DFT results

1. In2PdZr (#123): DFT-r2SCAN resistivity–mean free path product in the basal plane 14.93 10⁻¹⁶ Ω m², c-axis resistivity–mean free path product 14.52 10⁻¹⁶ Ω m²
2. AlGa3NAs3 (#25): DFT-HSE06 V/N 19.2 Å3/atom
3. Bi2O2Se (bismuth oxyselenide) (#139), +0.5% [100] uniaxial strain: GAM E_strain 0.119 meV per atom, uniaxial stress (tension positive) 0.530 GPa
4. Li3SbS4 (lithium thioantimonate) (#215), under biaxial strain of +1% in the (001) plane: DFT-PBEsol (remark: doubtful) mean clamped-ion dielectric constant 4.694, n∞ (orientational average) 2.167
5. AlGa2ZnBa (#119): HSE03+SOC (remark: without LO-TO splitting) highest phonon wavenumber at q = 0 (without LO–TO splitting) 248 cm-1
6. Ti3WPd2 (Cmmm): optB86b-vdW computed band gap 0.00 eV
7. AlGaScN3 (#44), -1.5% [010] uniaxial strain: SCAN+rVV10 V/N 9.6 Å3/atom
8. GaInPSb (#160), +3.6% [0001] uniaxial strain: PET-OMat-S (machine-learned potential) V/N 28.8 Å3/atom
9. MoAuZn (P4mm): r2SCAN+SOC V/N 15.4 Å3/atom
10. AlIn3P3N (#25): MACE-MPA-0 (machine-learned potential) (remark: without LO-TO splitting) highest phonon wavenumber at q = 0 (without LO–TO splitting) 477 cm-1
11. SnGe2Pb2 (#44): DFT-HSE06 formation enthalpy 0.21 eV per atom
12. Zn3CdS2Se2 (#35): DFT-r2SCAN wavenumber of the lowest-lying optical phonon at the Brillouin zone centre (negative if imaginary) 61.53 cm-1, mean clamped-ion dielectric constant 5.960, n∞ (orientational average) 2.441
13. Cu2Pd3 (#166), under 8 GPa: EAM (force field) V/N 13.2 Å3/atom
14. Al4AsSb3 (#156): DFT (LDA) (remark: doubtful: the gap is so narrow that the bands may be inverted) hole conductivity effective mass (directional harmonic mean) 0.213 m_e
15. AuRb5I4 (#139), under biaxial strain of +0.5% in the (001) plane: AM05 E_strain 0.143 meV per atom, direction-averaged in-plane stress σip (positive for tension) 0.108 GPa
16. IrNb (#123): SevenNet-l3i5 (machine-learned potential) (remark: without LO-TO splitting) highest phonon wavenumber at q = 0 (without LO–TO splitting) 172 cm-1
17. WO2 (tungsten dioxide) (#225), under biaxial strain of -0.5% in the (001) plane: MS-B86bl average DOS within approximately ±0.2 eV of the Fermi level 1.490 states/eV per atom, mean magnitude of the group velocity on the Fermi surface 1.953 10⁵ m/s, E_strain 0.061 meV per atom, direction-averaged in-plane stress σip (positive for tension) -0.150 GPa
18. Zn2Hg2Se3Te (#160): DFT-r2SCAN (remark: doubtful: the gap is so narrow that the bands may be crossed or inverted) computed Eg (direct) 0.108 eV
19. ZnCd4Se2Te3 (#160): SG4 formation enthalpy -0.38 eV per atom
20. Al3InSb4 (#25): DFT-PBEsol wavenumber of the lowest-lying optical phonon at the Brillouin zone centre (negative if imaginary) 43.30 cm-1
21. CoRh2Mo3 (#187), under 2 GPa: mBEEF V/N 13.7 Å3/atom
22. La4O (Pm-3m): DFT-r2SCAN V/N 28.1 Å3/atom
23. Mo6NbTi (#123): DFT-PBEsol V/N 15.5 Å3/atom
24. PbGe2Si5 (#121): DFT-PBEsol wavenumber of the lowest-lying optical phonon at the Brillouin zone centre (negative if imaginary) 69.22 cm-1
25. MoTiNb2 (#35): DFT-HSE06 computed band gap 0.00 eV
26. Au2InSb (#166): r2SCAN+rVV10 V/N 22.5 Å3/atom
27. Zn4Mo (#229): MACE-MPA-0 (machine-learned potential) Voigt–Reuss–Hill shear modulus 16.63 GPa, VRH Young's modulus 45.95 GPa, c11 69.23 GPa, c12 62.67 GPa, c44 41.04 GPa, Poisson's ratio (Voigt–Reuss–Hill average) 0.382
28. InSr2NaI6 (#146): DFT-r2SCAN effective mass of electrons 0.84 m_e
29. CuRh (#221): optB88-vdW average DOS within approximately ±0.2 eV of the Fermi level 1.382 states/eV per atom, mean magnitude of the group velocity on the Fermi surface 3.095 10⁵ m/s, near-EF spin polarization -29.19 %, largest on-site spin moment 0.747 μB
30. SiGe (Pmma): DFT (LDA) energy relative to zinc blende -7.76 meV per atom
31. Mg4CsP2As (#123): r2SCANh computed Eg (direct) 2.289 eV
32. NiMg2O3 (#71), under uniaxial strain of -1.5% in the [100] direction, other dimensions fixed: DFT-HSE06 ω_max(Γ) of the simulation cell 590.9 cm-1, largest on-site spin moment 1.714 μB, E_strain 2.365 meV per atom, uniaxial stress (tension positive) -5.590 GPa